Formula	Case	Method	Remark	Result
AlN(10-10) slab whose top Al atoms each carry one NH2 and whose top N atoms each carry one H	recoil ejection of H from the surface, outward normal impulse on an outermost hydrogen atom bound to 1 surface nitrogen atom, 0.93 nm² simulation cell at 0 K	RPBE on r²SCAN geometries	not checked against measurements	E_removal (neutral H to infinite separation, unrelaxed) 4.88 eV
O/TiN(100) at a coverage of 8.4 atoms/nm² on the initially bare surface	recoil ejection of TiO4 from the surface, TiO4 with its shared ligands kicked outward normal to the surface, its Ti bonded to 1 surface N atoms and its O atoms making 4 bonds to surface Ti, Ti 0.25 Å under the uppermost atom, 0.71 nm², 0 K	RPBE on r²SCAN geometries	not checked against measurements	ΔE for removal of neutral TiO4 to infinity (all atoms frozen) 19.70 eV
α-quartz SiO2(0001) (9.7 geminal Si–OH per nm²) modified with HF at 0.7 nm⁻²	recoil ejection of SiF(OH) from the surface, SiF(OH) launched as a whole along the outward normal, its Si having 2 bonds to surface O and lying 3.17 Å below the outermost atom, 1.44 nm² surface cell, T = 0 K	r²SCAN+rVV10 on r²SCAN geometries	not checked against measurements	ΔE for removal of neutral SiF(OH) to infinity (all atoms frozen) 11.44 eV
rearranged form of bare monoclinic HfO2(001), then modified (O replaced by 2 F: 8.5 per nm²)	recoil ejection of F from the surface, kick along the outward normal to the F atom, which has 3 F-Hf bonds to the surface and lies 2.54 Å below the highest atom, 1.06 nm² cell at 0 K	RPBE on r²SCAN geometries	not checked against measurements	E_removal (neutral F to infinite separation, unrelaxed) 6.71 eV
initially clean Cu(111) with 1.5 O atoms added per nm²	recoil ejection of Cu from the surface, Cu kicked along the outward surface normal, bonded to the surface by 9 Cu-Cu and 1 Cu-O bonds, 1.09 Å beneath the topmost atom, 0.66 nm² supercell, T = 0 K	r²SCAN+rVV10 on r²SCAN geometries	the same calculation in r2SCAN missed its lab check on differences between elements' cohesive energies	E_removal (neutral Cu to infinite separation, unrelaxed) 5.47 eV
initially clean Al(111) with 21.8 O atoms added per nm²	recoil ejection of AlO from the surface, AlO incl. shared ligands, outward surface-normal kick, 4 Al-Al, 3 Al-O, 2 O-Al surface bonds, Al 0.66 Å below the top atom, 0.83 nm² cell, 0 K	DFT-r2SCAN	this method missed its lab check on differences between elements' cohesive energies	ΔE for removal of neutral AlO to infinity (all atoms frozen) 13.48 eV
pristine Ag(100)	recoil ejection of Ag from the surface, kick along the outward normal to the outermost Ag, 8 Ag-Ag bonds to the surface, 1.33 nm² cell at 0 K	PBEsol on r²SCAN geometries	the same calculation in r2SCAN missed its lab check on differences between elements' cohesive energies	E_removal (neutral Ag to infinite separation, unrelaxed) 3.68 eV
initially bare Ge(100), with buckled dimers (p(2×2)), then modified (added HF: 1.6 per nm²)	recoil ejection of F from the surface, kick along the outward normal to the F atom, which has 1 F-Ge bond to the surface and is outermost, 1.28 nm² cell at 0 K	RPBE on r²SCAN geometries	the same calculation in r2SCAN missed its lab check on differences between elements' cohesive energies	E_removal (neutral F to infinite separation, unrelaxed) 4.67 eV
(110)-oriented Si slab with one Si-H bond per top atom, to which 0.8 HF per nm² is then added	recoil ejection of SiHF from the surface, SiHF group with 2 Si–Si bonds to the solid and its Si at 1.45 Å below the outermost atom, launched as a whole along the outward normal, 1.25 nm² surface cell, T = 0 K	RPBE on r²SCAN geometries	the same calculation in r2SCAN missed its lab check on differences between elements' cohesive energies	ΔE for removal of neutral SiHF to infinity (all atoms frozen) 4.04 eV
non-crystalline Al2O3 with OH, rearranged, then with added HF at an areal density of 5.4 nm⁻²	recoil ejection of H2O from the surface, 0 K, 1.11 nm² cell, kick of H2O as one unit along the outward surface normal, not covalently bound, O 0.96 Å beneath the topmost atom	HSE06 on r²SCAN geometries	not checked against measurements; a learned potential made the glass	ΔE for removal of neutral H2O to infinity (all atoms frozen) 1.10 eV
bare bixbyite Y2O3(111)	recoil ejection of O from the surface, 25° off-normal (outward) kick at a random open azimuth on the outermost O atom, 3-fold O-Y bonded to the surface, 1.94 nm² surface cell at 0 K	r²SCAN+rVV10 on r²SCAN geometries	not checked against measurements	E_removal (neutral O to infinite separation, unrelaxed) 9.62 eV
monolayer of MoS2 with S replaced by O at 0.7 per nm²	recoil ejection of Mo from the surface, outward normal kick, Mo site with 5 Mo-S and 1 Mo-O bonds to the surface, 1.63 Å down from the uppermost atom, 1.40 nm² surface cell at 0 K	r²SCAN+rVV10 on r²SCAN geometries	not checked against measurements	E_removal (neutral Mo to infinite separation, unrelaxed) 14.10 eV
GaN(10-10) with one F on each top Ga and one H on each top N	recoil ejection of GaF from the surface, GaF launched as a whole along the outward normal, its Ga having 3 bonds to surface N and lying 1.60 Å below the outermost atom, 0.99 nm² surface cell, T = 0 K	PBEsol on r²SCAN geometries	not checked against measurements	ΔE for removal of neutral GaF to infinity (all atoms frozen) 6.75 eV
Si0.5Ge0.5(100)-(2×1):H surface with one H bonded to each dimer atom	recoil ejection of H from the surface, outermost H atom held by 1 H-Ge bond to the surface, recoil direction 50° from the outward normal with random open azimuth, 1.22 nm² cell, 0 K	DFT-r2SCAN	not checked against measurements	E_removal (neutral H to infinite separation, unrelaxed) 3.17 eV
initially bare Mo(110), then modified (added F: 7.2 per nm²)	recoil ejection of MoF from the surface, kick along the outward normal to the group MoF as a whole with ligands that it shared with its neighbours, which has 10 Mo-Mo, 1 Mo-F and 2 F-Mo bonds to the surface and whose Mo lies 1.40 Å below the highest atom, 0.84 nm² cell at 0 K	RPBE on r²SCAN geometries	the same calculation in r2SCAN missed its lab check on differences between elements' cohesive energies	ΔE for removal of neutral MoF to infinity (all atoms frozen) 7.61 eV
initially clean a-InGaZnO4 carrying 6.0 HCl per square nanometre	recoil ejection of GaCl from the surface, kick along the outward normal to the group GaCl as a whole with ligands that it shared with its neighbours, which has 4 Ga-O and 1 Cl-Zn bonds to the surface and whose Ga lies 3.52 Å below the highest atom, 1.16 nm² cell at 0 K	HSE06 on r²SCAN geometries	not checked against measurements; a learned potential made the glass	ΔE for removal of neutral GaCl to infinity (all atoms frozen) 10.00 eV
initially clean MgO(100) in which O is replaced by 2 F, 2.8 per square nanometre	recoil ejection of Mg from the surface, topmost Mg, bonded to 4 F atoms of the slab, initial velocity along the outward normal, 1.41 nm² supercell, T = 0 K	PBEsol on r²SCAN geometries	not checked against measurements	E_removal (neutral Mg to infinite separation, unrelaxed) 13.15 eV
rearranged form of fluorinated β-Ga2O3(010), with terminal F and bridging F	recoil ejection of O from the surface, O recoil perpendicular to and away from the surface, site 3.01 Å below the outermost atom, 4 O–Ga surface bonds, cell area 1.37 nm², 0 K	HSE06 on r²SCAN geometries	not checked against measurements	E_removal (neutral O to infinite separation, unrelaxed) 8.00 eV
initially bare cubic TaN(100), then modified (N replaced by 3 Cl: 1.3 per nm²)	recoil ejection of Cl from the surface, outward normal impulse on an outermost chlorine atom bound to 1 surface tantalum atom, 0.77 nm² simulation cell at 0 K	DFT-r2SCAN	not checked against measurements; r2SCAN probably overstates the slab's magnetism	E_removal (neutral Cl to infinite separation, unrelaxed) 4.57 eV
fluorinated monoclinic ZrO2(001), with 7.5 bridging F per nm²	recoil ejection of Zr from the surface, kick along the outward normal to the Zr atom, which has 4 Zr-O and 2 Zr-F bonds to the surface and lies 1.14 Å below the highest atom, 1.07 nm² cell at 0 K	PBEsol on r²SCAN geometries	not checked against measurements; the free atom's calculated spin isn't the real one's	E_removal (neutral Zr to infinite separation, unrelaxed) 24.93 eV
pristine GaAs(110)	recoil ejection of As from the surface, 50° off-normal (outward) kick at a random open azimuth on the outermost As atom, 3-fold As-Ga bonded to the surface, 1.35 nm² surface cell at 0 K	HSE06 on r²SCAN geometries	not checked against measurements	E_removal (neutral As to infinite separation, unrelaxed) 5.70 eV
initially clean W(110) with 7.1 Cl atoms added per nm²	recoil ejection of W from the surface, W kicked along the outward surface normal, bonded to the surface by 10 W-W and 2 W-Cl bonds, 1.93 Å beneath the topmost atom, 0.85 nm² supercell, T = 0 K	PBEsol on r²SCAN geometries	the same calculation in r2SCAN missed its lab check on differences between elements' cohesive energies; the free atom's calculated spin isn't the real one's	E_removal (neutral W to infinite separation, unrelaxed) 10.69 eV